Computed values

* Rb2AgFeF6 [Fm-3m]: r2SCAN+U maximum on-site magnetic moment 4.06 μB, magnetisation μ_0M 0.00 T, ferromagnetic stabilization energy relative to the lowest competing magnetic order -7 meV per magnetic atom
* Mg3CrGa12As16 [I-43m]: r2SCAN+rVV10 maximum on-site magnetic moment 2.50 μB, magnetisation μ_0M 0.00 T, abs(P(E_F)) 0.00 %, ferromagnetic stabilization energy relative to the lowest competing magnetic order -13 meV per magnetic atom
* VRh4Zn4Ga [Amm2]: DFT (r2SCAN) (remark: the magnetic order is undecided) maximum on-site magnetic moment 0.29 μB, magnetisation μ_0M 0.03 T, abs(P(E_F)) 10 %, ferromagnetic stabilization energy relative to the lowest competing magnetic order 1 meV per magnetic atom
* TiVMo [P3m1]: DFT (r2SCAN) (remark: the magnetic order is undecided) maximum on-site magnetic moment 0.66 μB, magnetisation μ_0M 0.11 T, abs(P(E_F)) 10 %, ferromagnetic stabilization energy relative to the lowest competing magnetic order 0.0 meV per magnetic atom
* MoSiO2(PO4) [P21/c]: r2SCAN+U+rVV10 maximum on-site magnetic moment 1.62 μB, magnetisation μ_0M 0.00 T, ferromagnetic stabilization energy relative to the lowest competing magnetic order -80 meV per magnetic atom
* Gd12CuIn3O24 [R-3]: DFT (r2SCAN) (remark: the magnetic order is undecided) maximum on-site magnetic moment 6.85 μB, magnetisation μ_0M 0.04 T, ferromagnetic stabilization energy relative to the lowest competing magnetic order -6 meV per magnetic atom
* LiCu5Pt6O12 [P2/m]: DFT (r2SCAN) maximum on-site magnetic moment 0.58 μB, magnetisation μ_0M 0.01 T, abs(P(E_F)) 12 %, ferromagnetic stabilization energy relative to the lowest competing magnetic order -18 meV per magnetic atom
* LiScCo2Sn2 [P-3m1]: DFT (r2SCAN) maximum on-site magnetic moment 1.69 μB, magnetisation μ_0M 0.00 T, abs(P(E_F)) 0.00 %, ferromagnetic stabilization energy relative to the lowest competing magnetic order -39 meV per magnetic atom
* Gd15TiSi8O40 [P1]: DFT (r2SCAN) (remark: the magnetic order is undecided) maximum on-site magnetic moment 6.88 μB, magnetisation μ_0M 0.51 T, ferromagnetic stabilization energy relative to the lowest competing magnetic order -2 meV per magnetic atom
* Mn2Pt2SbSe [P-4m2]: DFT (r2SCAN) maximum on-site magnetic moment 4.21 μB, magnetisation μ_0M 0.90 T, abs(P(E_F)) 67 %, ferromagnetic stabilization energy relative to the lowest competing magnetic order 68 meV per magnetic atom
* EuHg6P16Se [P1]: r2SCAN+rVV10 (remark: the magnetic order is undecided) maximum on-site magnetic moment 6.81 μB, magnetisation μ_0M 0.16 T, ferromagnetic stabilization energy relative to the lowest competing magnetic order 0.0 meV per magnetic atom
* Sr3IrO6 [P2_1/c]: r2SCAN+rVV10 maximum on-site magnetic moment 1.19 μB, magnetisation μ_0M 0.00 T, ferromagnetic stabilization energy relative to the lowest competing magnetic order -29 meV per magnetic atom
* Li16V3S11 [R-3m]: r2SCAN+rVV10 maximum on-site magnetic moment 2.37 μB, magnetisation μ_0M 0.00 T, ferromagnetic stabilization energy relative to the lowest competing magnetic order -215 meV per magnetic atom
* Ca5Si3 [P6_3/mcm]: DFT (r2SCAN) (remark: the magnetic order is undecided) maximum on-site magnetic moment 0.13 μB, magnetisation μ_0M 0.02 T, abs(P(E_F)) 0.00 %, ferromagnetic stabilization energy relative to the lowest competing magnetic order 5 meV per magnetic atom
* Sm2MnRhO6 [P-1]: r2SCAN+U (remark: 4f moments left out) maximum on-site magnetic moment 3.33 μB, magnetisation μ_0M 0.00 T, ferromagnetic stabilization energy relative to the lowest competing magnetic order -6.3 meV per magnetic atom
* MgFe2O3 [C2/c]: r2SCAN+U maximum on-site magnetic moment 3.38 μB, magnetisation μ_0M 0.00 T, ferromagnetic stabilization energy relative to the lowest competing magnetic order -54 meV per magnetic atom